{"formula": "coherently strained Si0.5Ge0.5 on (001) silicon", "case": "Ge atom (bonded to 2 Si at 2.40 to 2.65 Å and 2 Ge at 2.45 to 2.51 Å; 2.1 Å from the defect's centre; 4.6 Å into the Si0.5Ge0.5 from the interface) at a Ge vacancy (charge -2; 3.5 Å into the Si0.5Ge0.5 from the interface) in a stack", "xc": "HSE06 ΔSCF", "remark": "atoms' shifts narrowly missed their lab check; one small model of the interface", "Ge 2p core-level shift relative to the same atom in the defect-free structure [eV]": -0.87}
{"formula": "silanol-terminated SiO2 (α-cristobalite, (101) face) with 4.9 single ≡Si–OH sites per nm²", "case": "Y atom (in C12H14O3Y; bonded to 9 C, and to 2 O of the surface) of the adsorbed product of the step O-Y(MeCp)2* + O3 → O-Y(MeCp)(MeCpO3)* (earlier: Y(MeCp)3 binds at O-H and loses MeCp as MeCpH), at a coverage of 0.61/nm²", "xc": "HSE06 ΔSCF on r2SCAN+rVV10 geometries", "remark": "not checked against measurements; the product may have lower forms; less sure for a transition metal in a compound", "core-level Y 3d5/2 binding-energy shift (relative to Y bonded to 15 C in gaseous Y(MeCp)3) [eV]": 0.02}
{"formula": "bare monoclinic HfO2(-111)", "case": "band of the antisymmetric deformation of CH3 bonded to Si (6 modes per cell) at the reacting site after the step SiMe3Cl → SiMe3* + Cl*, 1.3 nm² cell", "xc": "PBEsol", "remark": "not checked against measurements; the product may have lower forms", "infrared intensity per cell for polarization perpendicular to the surface [km/mol]": 5.7}
{"formula": "Li/Ti co-doped zinc-blende GaN (8.33% Li and 16.7% Ti, as fractions of cation sites)", "case": "fully relaxed Ga36Ti8Li4N48 supercell, one special quasi-random structure", "xc": "r2SCAN+rVV10", "remark": "not checked against measurements", "energy above the wurtzite phase [meV per formula unit]": 60.6}
{"formula": "wurtzite GaN", "sg": "P63mc", "case": "Fe on Ga's site next to a vacancy of Ga, net spin 2 μB at charge 0 and 3 μB at charge -1", "xc": "r2SCAN", "remark": "the spin is unsure; may be a broken-symmetry spin state; from an extrapolated curve; such barriers missed their lab check, and real ones can be far lower", "classical electron-capture energy barrier from the crossing of the configuration-coordinate curves, initial charge 0 [eV]": 1.00}
{"formula": "TaC", "sg": "Fm-3m", "case": "free-standing 1.74 nm thick (110) film, 11 atomic layers", "xc": "PBEsol on rescaled r2SCAN geometries", "remark": "this method missed its lab check on elements' work functions", "Φ [eV]": 4.12}
{"formula": "amorphous In-Zn oxide (In:Zn = 5:1)", "case": "Zn atom (bonded to 4 O; 3.87 Å from the defect) at interstitial H (charge -1; as H on metal; nearest metals In at 1.9 Å, In at 2.0 Å, In at 2.8 Å, Zn at 3.0 Å and In at 3.2 Å)", "xc": "HSE06 on r2SCAN geometries", "remark": "such values missed their lab check; a learned potential made the glass; usually not the lowest form at this charge; includes a lasting rearrangement of the glass", "⁶⁷Zn NQCC (C_Q) [MHz]": -26.4}
{"formula": "theta-alumina", "case": "complex formed by a substitutional Si impurity at the Al site and a substitutional Mg impurity at the Al site, charge +1, spin 1/2, on the Al site with 4 O at a mean 1.77 Å and the Al site with 6 O at a mean 1.93 Å, about C1 symmetry, nucleus: O with 3 Al at 1.77 to 1.88 Å, 2.6 Å from the atom with the most spin", "xc": "PBEsol on HSE06 geometries", "remark": "HSE06, which gave the structure, may spread the hole too far", "isotropic ¹⁷O hyperfine constant A_iso [MHz]": -8.50, "anisotropic ¹⁷O hyperfine coupling constant b (A∥ = a + 2b) [MHz]": -12.7, "¹⁷O quadrupole coupling constant [MHz]": 3.08, "Voronoi spin population of the atom [electrons]": 0.079}
{"formula": "clean (110) surface of tungsten", "case": "band of the C-O stretch of O bonded to C and W (mixed with the umbrella of CH3 bonded to C; the lower in wavenumber of 2 such; 2 modes per cell) at the reacting site after the step Ru(dmbd)(CO)3 → Ru(dmbd)(CO)2* + CO* (dmbd = 2,3-dimethylbutadiene), simulation cell of 1.1 nm²", "xc": "rev-vdW-DF2", "remark": "such values missed their lab check in r2SCAN+rVV10; the product may have lower forms", "harmonic freq. (intensity-weighted avg.) [1/cm]": 1350}
{"formula": "bare (110) surface of RuAl", "case": "ordered monolayer of the alkyne C14H26 (R-C≡CH → RCC* + ½ H2, R = dodecyl), coverage 3.19 molecules nm⁻², 2 per surface cell", "xc": "rev-vdW-DF2", "remark": "r2SCAN+rVV10's magnetism here may be an artefact", "gauche defect count of the molecular tails [per cell]": 0, "average number of bonds to the surface [per molecule]": 5, "mean bond length between adsorbate C and surface Al [angstrom]": 2.12, "mean bond length between adsorbate C and surface Ru [angstrom]": 2.11}
{"formula": "amorphous oxide of Ga and Zn in the atomic ratio 5:1", "case": "O atom (bonded to 3 Ga; 2.06 Å from the defect) at an O vacancy (charge +2; the missing O was bonded to 3 Ga; nearest metals Ga at 1.8 Å, Ga at 1.9 Å, Ga at 2.6 Å, Ga at 3.2 Å and Ga at 3.3 Å)", "xc": "r2SCAN", "remark": "not checked against measurements; a learned potential made the glass; includes a lasting rearrangement of the glass; without the cell's charged background, about 0.2 eV higher per unit of positive charge; with the core hole its sign may differ", "ΔE_B(O 1s, initial state) with respect to the pristine-film O average [eV]": -0.35, "O 1s binding energy shift in the initial-state approximation, relative to the same atom without the defect [eV]": -0.11}
{"formula": "TiN/o-Hf0.5Zr0.5O2/TiN stack in short circuit ((001)-oriented Pca2_1 film, N-terminated (111) electrodes)", "case": "8 cation planes thick, ordered alloy, rock-salt TiN strained to fit the film, abrupt single-domain model, polarization counted from cubic fluorite, with 1/2 O removed for each outermost cation at its top interface", "xc": "RPBE on r2SCAN+rVV10 geometries", "remark": "not checked against measurements; an electrode reconstructed", "difference in electron barrier height averaged over both contacts (upward minus downward polarisation) [eV]": -0.73, "areal energy difference ΔE/A (polarised up minus polarised down) [J/m2]": -0.66}
{"formula": "amorphous oxide of In and Zn in the atomic ratio 1:2", "case": "O atom (bonded to 1 In and 3 Zn; to 5 Zn without the defect; 3.77 Å from the defect) at interstitial H (charge -1; as a hydroxyl; nearest metals Zn at 2.5 Å, Zn at 2.5 Å, In at 2.7 Å, In at 2.9 Å and Zn at 3.0 Å)", "xc": "r2SCAN", "remark": "not checked against measurements; a learned potential made the glass; it may ionize in a larger cell; metals trap two of the electrons, and in HSE06 such forms are almost never as stable as charge +1; includes a lasting rearrangement of the glass; without the cell's charged background, about 0.2 eV higher per unit of positive charge; with the core hole its sign may differ", "ΔE_B(O 1s, initial state) with respect to the pristine-film O average [eV]": 0.02, "O 1s binding energy shift in the initial-state approximation, relative to the same atom without the defect [eV]": -0.55}
{"formula": "(110) face of bare copper", "case": "ordered monolayer of the thiol C12H26S (R-SH → RS* + ½ H2, R = dodecyl), coverage 4.46 molecules nm⁻², 2 per surface cell", "xc": "rev-vdW-DF2", "remark": "not checked against measurements; without the metal adatoms that real thiolates bind; a thicker slab binds a little more weakly", "ΔE_rxn per molecule (vs uncoated surface + gas, negative if favourable) [eV]": -2.40, "monolayer formation energy per unit area from the uncoated surface and the gas (negative if favourable) [eV/nm²]": -10.7}
{"formula": "Cl-doped CdTe (F-43m, 9.0×10²⁰ cm⁻³, 6.25% of Te sites substituted)", "case": "periodic doping, neutral charge state, lattice vectors held at pristine r2SCAN+rVV10 values, SOC off", "xc": "r2SCAN", "remark": "the same calculation in HSE06 missed its lab check", "calculated change in E_g with doping (host-like valence edge to host-like conduction edge) [eV]": -0.143}
{"formula": "Mo5Si3 film grown by thermal ALD from sequential MoCl4 and SiH3Cl exposures, in that order, on Si-terminated Mo5Si3(110)", "case": "doses: 10 Pa for 2 s then 100 Pa for 10 s, with 5 s purges", "xc": "a mean-field microkinetic model on r2SCAN+rVV10//rev-vdW-DF2 (worse than guessing on published processes)", "remark": "this model missed its lab check; some by-products' volatility is assumed; self-limited growth, off the film's composition; the outcome rests on a by-product's vapour pressure, which is very unsure", "net GPC (Mo, 400 °C) [atoms/nm²]": 1.2, "net GPC (Si, 400 °C) [atoms/nm²]": 2.5}
{"formula": "α-quartz germanium dioxide", "case": "substitutional Pt impurity at the Ge site, atoms exchanged with reservoirs of the pure elements", "xc": "HSE06", "remark": "not converged with the cell's size; a hybrid suits this metal reservoir poorly; not checked against measurements", "defect formation energy of the +4 charge state for E_F at the valence band edge [eV]": 3.21}
{"formula": "amorphous In-Ga-Zn-O (In:Ga:Zn = 2:1:3)", "case": "O atom (bonded to 1 In and 3 Zn; 2.76 Å from the defect) at two interstitial H from a split H2 (charge 0; as one H on metal and a hydroxyl; the metals nearest to either H are Zn at 1.7 Å, Zn at 1.8 Å, Zn at 2.2 Å, In at 2.6 Å and In at 2.8 Å)", "xc": "LAK on r2SCAN geometries", "remark": "such values missed their lab check; a learned potential made the glass", "NQCC C_Q for ¹⁷O [MHz]": -1.96}
{"formula": "pristine (10-10)-oriented slab of wurtzite-phase ZnO", "case": "C atom (bonded to H and 2 O, and to O of the surface) of intact adsorbed HCOOH, at a coverage of 0.75/nm²", "xc": "r2SCAN ΔSCF on r2SCAN+rVV10 geometries", "remark": "at best metastable, as a reacted form is lower", "C 1s BE (vs. E_vac of the adsorbate-free surface, one-point calibration to experiment) [eV]": 293.92}
{"formula": "Si0.5Ge0.5(100), with OH on each dimer's Si and H on its Ge, on alternate sides of the row", "case": "C atom (in C2H6Al; bonded to 3 H and Al; one of 2 alike) of reacted AlMe3 (split into C2H7AlO (with OH from the slab, with no bond to the surface) and CH3 (on Si)), coverage 0.82 per nm²", "xc": "HSE06 ΔSCF on r2SCAN+rVV10 geometries", "remark": "not checked against measurements; one random arrangement of the alloy; other products may be lower", "ΔE_B(C 1s) relative to gaseous Me3Al (reference C bound to 3 H and Al) [eV]": -1.28}
{"formula": "reaction Al(CH3)3* → Al(CH3)2* + CH3* on Al/Ni-terminated NiAl(110) precovered with 3.0 (EtCp) per nm²", "case": "A = 1.64 nm²", "xc": "rev-vdW-DF2", "remark": "the saddle has no imaginary mode on a rigid slab; the layer rearranges into a higher form than its reference, and a lower one may exist", "d_TS(Al-C), breaking bond [angstrom]": 3.11, "total net Bader charge of the adsorbed species in the TS geometry [e]": 0.22, "zero-point energy correction to the forward activation energy [eV]": 0.00}
{"formula": "amorphous oxide of Ga and Zn in the atomic ratio 1:5", "case": "O atom (bonded to 4 Zn; 3.04 Å from the defect) at interstitial H (charge -1; as a hydroxyl; nearest metals Zn at 2.4 Å, Zn at 2.4 Å, Zn at 2.5 Å, Ga at 2.6 Å and Zn at 2.8 Å)", "xc": "HSE06 on r2SCAN geometries", "remark": "such values missed their lab check; a learned potential made the glass; metals trap two of the electrons, and in HSE06 such forms are almost never as stable as charge +1", "NQCC C_Q for ¹⁷O [MHz]": 0.93}
{"formula": "process SiH2F(SiH3) + H2O → SiHF(OH)(SiH3) + H2 in the aqueous phase", "case": "1 mol dm⁻³ in pure water, undissociated forms, no explicit solvent", "xc": "ωB97M-V/SMD//B3LYP-D4", "remark": "checked against only a few measurements", "free-energy change ΔG from reactants to products at 25 °C [kJ/mol]": -80.9, "electronic reaction energy ΔE [kJ/mol]": -69.5}
{"formula": "β-Si3N4(10-10) with 4.5 NH2 and 4.5 NH per nm²", "case": "band of the N-H stretch of weakly hydrogen-bonded NH bonded to Hf and Si (one mode per cell) at the reacting site after the step N-H* + Hf(NMe2)4 → N-Hf(NMe2)3* + HNMe2, 1.3 nm² cell", "xc": "PBEsol", "remark": "not checked against measurements; the product may have lower forms; rough, from few k-points", "in-plane infrared intensity I_x + I_y per cell [km/mol]": 110}